| Crystal | Symmetry | System | Functional | Remark | Result |
|---|---|---|---|---|---|
| cubic tungsten (W) | Pm-3n, no. 223 | Ta diffusion by exchange with a vacancy, W-site substitutional–vacancy pair, vacancy also on the W site | RPBE on r²SCAN geometries | not checked against measurements | migration barrier Em (∥ [100]) 3.06 eV; Em (3D), upper bound 3.16 eV; highest saddle-point energy for solute jumps, relative to the most stable solute–vacancy pair 1.08 eV; Eb(solute–vacancy), with Eb > 0 for attraction 0.13 eV |
| trigonal diniobium nitride (Nb2N) | P-31m, no. 162 | Au_i migration | RPBE on r²SCAN geometries | not checked against measurements; a lower, disordered structure isn't counted | barrier to migration parallel to the (001) plane 1.08 eV; Em (3D), upper bound 2.13 eV; formation energy of the highest transition state for Au migration, referenced to bulk Au 7.54 eV |
| trigonal Al3Ni2 | P-3m1, no. 164 | Ga diffusion by exchange with a vacancy, Al-site substitutional–vacancy pair, vacancy also on the Al site | optB86b-vdW on r²SCAN geometries | not checked against measurements; an upper bound; activation energies built on it missed their lab check | barrier to migration parallel to the (001) plane 0.64 eV; Em (3D), upper bound 0.98 eV; highest saddle-point energy for solute jumps, relative to the most stable solute–vacancy pair 0.43 eV |
| tetragonal Nb4N3 | I4/mmm, no. 139 | Ca diffusion by exchange with a vacancy, Nb-site substitutional–vacancy pair, vacancy also on the Nb site | optB86b-vdW on r²SCAN geometries | not checked against measurements; activation energies built on it missed their lab check | barrier to migration parallel to the (001) plane 3.38 eV; Em (3D), upper bound 4.65 eV; highest saddle-point energy for solute jumps, relative to the most stable solute–vacancy pair 3.33 eV |
| cubic AlOs | Pm-3m, no. 221 | Ru diffusion by exchange with a vacancy, Al-site substitutional–vacancy pair, vacancy also on the Al site | PBEsol on r²SCAN geometries | not checked against measurements; an upper bound; activation energies built on it missed their lab check | Em (3D) 4.63 eV; highest saddle-point energy for solute jumps, relative to the most stable solute–vacancy pair 2.13 eV |
| hexagonal molybdenum monocarbide (MoC) | P-6m2, no. 187 | Ga diffusion by exchange with a vacancy, Mo-site substitutional–vacancy pair, vacancy also on the Mo site | optB86b-vdW on r²SCAN geometries | not checked against measurements; activation energies built on it missed their lab check | barrier to migration parallel to the (001) plane 3.08 eV; Em (3D), upper bound 3.76 eV; highest saddle-point energy for solute jumps, relative to the most stable solute–vacancy pair 1.11 eV |
| hexagonal vanadium nitride (VN) | P-6m2, no. 187 | Ag_i migration | r2SCAN | not checked against measurements; a lower path may be missing | Em (3D) 1.26 eV; formation energy of the highest transition state for Ag migration, referenced to bulk Ag 16.62 eV; interstitial migration energy Em along a path that never takes a substitutional site 1.00 eV |
| cubic trinickel silicide (Ni3Si) | Pm-3m, no. 221 | Ir diffusion by exchange with a vacancy, Ni-site substitutional–vacancy pair, vacancy also on the Ni site | RPBE on r²SCAN geometries | not checked against measurements; activation energies built on it missed their lab check | Em (3D) 1.23 eV; highest saddle-point energy for solute jumps, relative to the most stable solute–vacancy pair 1.23 eV |
| cubic hafnium nitride (HfN) | Fm-3m, no. 225 | Sn diffusion by exchange with a vacancy, N-site substitutional–vacancy pair, vacancy also on the N site | optB86b-vdW on r²SCAN geometries | not checked against measurements; activation energies built on it missed their lab check | Em (3D) 3.16 eV; highest saddle-point energy for solute jumps, relative to the most stable solute–vacancy pair 2.77 eV |
| IrAl | Pm-3m | Sc migration by the vacancy mechanism, on Al's site, paired with a vacancy of Al | optB86b-vdW on r²SCAN geometries | not checked against measurements; activation energies built on it missed their lab check | Em (3D) 2.98 eV; highest saddle-point energy for solute jumps, relative to the most stable solute–vacancy pair 2.98 eV |
| orthorhombic zirconium disilicide (ZrSi2) | Cmcm, no. 63 | Mg_i migration, axis convention c < a < b | optB86b-vdW on r²SCAN geometries | not checked against measurements | barrier to migration parallel to the (010) plane 1.24 eV; Em (3D) 1.96 eV; formation energy of the highest transition state for Mg migration, referenced to bulk Mg 4.48 eV |
| cubic Y2O3 | Ia-3 | C migration by the vacancy mechanism, path: the lowest for long-range travel, on O's site, paired with a vacancy of O, charge -2 | r2SCAN | a doubtful electronic state; not checked against measurements | migration energy barrier 2.27 eV |
| MoSi2 | I4/mmm | Rh migration by the vacancy mechanism, on Mo's site, paired with a vacancy of Mo | RPBE on r²SCAN geometries | not checked against measurements; an upper bound; activation energies built on it missed their lab check | barrier to migration parallel to the (001) plane 5.59 eV; Em (3D), upper bound 6.83 eV; highest saddle-point energy for solute jumps, relative to the most stable solute–vacancy pair 3.56 eV |
| diffusion of the interstitial C along the coincidence interface of RhAl(110) with O-terminated α-quartz SiO2(0001) | - | 10:6 coincidence cell, rotation angle 0°, SiO2 strained by 0.9% and -1.1% | PBEsol | the same calculation in r2SCAN missed its lab check; an idealized interface; metastable, as the host can rebuild around the defect | ΔEm ([001]) 2.78 eV; ΔEm ([1-10]) 2.54 eV; minimum migration barrier over directions, relative to the bulk value 2.01 eV; migration barrier in the easiest direction minus the bulk's, plus the segregation energy -1.93 eV |
| 3C-gallium phosphide | - | Mo_i migration, path: the lowest for long-range travel, charge 0 | HSE06 | a change of spin could lower the barrier; not checked against measurements | migration energy barrier 1.66 eV; pressure derivative of the migration barrier, dE_m/dP 17.5 Å^3; strain derivative of the migration barrier for biaxial strain in the (001) plane (tensile positive), minimum over orientations -128 meV/%; rate of change of the diffusion barrier with equibiaxial tensile strain in the (001) plane, highest value over orientations -73 meV/%; (∂Em/∂ε)_min over orientations, uniaxial stress along [110], tension positive -86 meV/%; largest (most positive) strain coefficient of the migration energy among orientations, under uniaxial tension along [110] -1 meV/% |
| NbSi2 | P6222 | Cd migration by the vacancy mechanism, on Si's site, paired with a vacancy of Si | PBEsol on r²SCAN geometries | not checked against measurements; activation energies built on it missed their lab check | migration barrier Em (∥ [001]) 0.96 eV; Em (3D), upper bound 1.00 eV; highest saddle-point energy for solute jumps, relative to the most stable solute–vacancy pair 0.55 eV |